Computed values

r²SCAN+SOC run on InGa3SbAs3 (P1) (remark: doubtful: it includes the strain energy of another functional's geometry) finished: enthalpy of formation = -0.36 eV/atom
SevenNet-0 (machine-learned potential) run on tetragonal Al2SSe2 (I4_1md, #109) finished: lowest zone-center optical phonon frequency (negative if imaginary) = 61.96 cm⁻¹
HSE06+D3(BJ) run on monoclinic C6H8As2 (P2_1/c, #14), at 2 GPa finished: calculated band-gap energy = 1.59 eV
PBEsol+SOC run on TiMnCoGa (F-43m), -1.6% biaxial strain in the (001) plane finished: D(E) averaged from about 0.2 eV below to about 0.2 eV above E_F = 1.050 states/eV per atom, highest spin magnetic moment among all atomic sites = 0.895 μB, highest atom-resolved orbital moment m_L in absolute value = 0.042 μB
SevenNet-0 (machine-learned potential) run on full-Heusler GaRu2Ti finished: bulk modulus K = 201 GPa
DFT-PBEsol run on tetragonal Bi2Ni2ScCe (P-4m2, #115) (remark: doubtful) finished: D(E) averaged from about 0.2 eV below to about 0.2 eV above E_F = 1.297 states/eV per atom
DFT-r2SCAN run on orthorhombic Sc2S2Te (Immm, #71) finished: enthalpy of formation = -1.94 eV/atom
DFT-HSE06 run on monoclinic ordered MgSi0.5Ge0.5O3 (C2/m, #12) finished: calculated minimum direct energy gap = 5.736 eV